First-principles data

crystal & case & theory & remark & outward displacement of the Al atom [Å] \\
\hline
fluorinated α-Al2O3(0001), with 10.2 F per nm² & top Al atom (originally bonded to 3 F and 3 O) carrying 2 NMe2 (the surface has 2 F fewer), in a rebuilt form of the surface, 1.37 nm² cell & r2SCAN+rVV10 & the surface has many rebuilt forms, and lower ones may exist & 0.16 \\